Simulation summary

At the r2SCAN+rVV10 level, Cs$_3$Au$_3$P$_2$ [R$\bar{3}$m, No. 166] shows a mean atomic volume of 31.2 A^3/atom.